{"compound": "GaTi4Ge", "space_group": "Pmma", "method": "DFT-r2SCAN", "shear modulus [GPa]": 76, "Young's modulus [GPa]": 191}
{"compound": "GaB4As5", "space_group": "C2", "system": "H_i", "method": "r2SCAN+rVV10, against HSE06's band edges", "defect's deepest level, from the nearer band edge [eV]": 0.53, "defect's donor level, below the conduction-band bottom [eV]": 1.23, "defect's acceptor level, above the valence-band top [eV]": 0.53, "formation energy of interstitial H⁺ at the valence-band top [eV]": 1.88}
{"compound": "B2AsP", "space_group": "P3m1", "system": "H_i", "method": "r2SCAN+rVV10, against HSE06's band edges", "defect's donor level, below the conduction-band bottom [eV]": 1.30, "defect's acceptor level, above the valence-band top [eV]": 0.53, "defect's deepest level, from the nearer band edge [eV]": 0.53, "formation energy of interstitial H⁺ at the valence-band top [eV]": 2.83}
{"compound": "In2P3N7", "space_group": "P-421m", "method": "DFT-r2SCAN", "bulk modulus [GPa]": 196}
{"compound": "Nb2TaK3O9", "space_group": "Cmm2", "method": "DFT-HSE06", "theoretical band gap [eV]": 3.13}
{"compound": "BiLaCaSrO6", "space_group": "Pc", "method": "DFT-r2SCAN", "density [g/cm³]": 6.37, "energy above competing phases [meV/atom]": -24, "cohesive energy [eV/atom]": 5.34}
{"compound": "V3In2Cl8", "space_group": "P63mc", "method": "r2SCAN+rVV10", "volume [Å³ per atom]": 26.2}
{"compound": "GaSr2", "space_group": "Pnma", "method": "DFT-r2SCAN", "formation energy [eV per atom]": -0.31}
{"compound": "Al2Be2CsSbTe4", "space_group": "P-421m", "method": "r2SCAN with spin-orbit coupling", "spin splitting at the valence edge in r2SCAN [meV]": 0.000, "linear coefficient of the valence edge's spin splitting in r2SCAN [eV Å]": 0.09, "share of Rashba's pattern in the valence edge's spins in r2SCAN [%]": 0.00, "spin splitting at the conduction edge in r2SCAN [meV]": 0.000, "linear coefficient of the conduction edge's spin splitting in r2SCAN [eV Å]": 0.06}
{"compound": "ThCs2O3", "space_group": "Cmcm", "method": "r2SCAN+rVV10", "net magnetic moment [μB per atom]": 0.00}
{"compound": "Heusler VCo2Si", "system": "(110) facet", "method": "DFT-r2SCAN", "work function [eV]": 4.65}
{"compound": "SnAg4YSb2Te8", "space_group": "C2/m", "method": "DFT-r2SCAN", "density [g/cm³]": 6.93, "energy above competing phases [meV/atom]": 37, "cohesive energy [eV/atom]": 2.98, "states at Fermi level [per eV per atom]": 0.16}
{"compound": "Ni5B2", "space_group": "C2/c", "system": "(11-1) facet", "method": "DFT-r2SCAN", "adsorption energy of O by r2SCAN [eV]": -0.92, "adsorption energy of N by r2SCAN [eV]": -1.00, "adsorption energy of N less that of O by r2SCAN [eV]": -0.08}
{"compound": "Ru2YGe2", "space_group": "I4/mmm", "method": "DFT-r2SCAN", "formation energy [eV per atom]": -0.70}
{"compound": "Zr3NS4", "space_group": "R-3m", "method": "DFT-r2SCAN", "shear modulus [GPa]": 26, "Young's modulus [GPa]": 64}
{"compound": "Nb2CoAl3", "space_group": "P63/mmc", "system": "element: Al", "method": "DFT-r2SCAN", "field gradient Vzz at Al [10²¹ V/m²]": -1.15, "asymmetry η of the gradient at Al": 0.24, "quadrupole coupling of ²⁷Al [MHz]": 4.06, "frequency of ²⁷Al's highest NQR line [MHz]": 1.20}